formula	case	theory	remark	result
m-zirconium(IV) oxide	Mn_Zr, charge -2, spin 5/2, about C1 symmetry, nucleus: Mn with 7 O at 2.09 to 2.45 Å, part of the defect and with the most spin	PBEsol on HSE06 geometries	-	net spin on the atom (in its Voronoi cell) 4.518 electrons
perovskite BaTiO3 with 1 Sc substituting for Ti and 1 H interstitial per 8 formula units	lowest arrangement found, stress-free, space group P1	r2SCAN+rVV10	not checked against measurements	largest displacement of O from its ideal site 0.22 Å; mean bond length of H 0.973 Å; shortest bond of H 0.973 Å; effective coordination number of H 1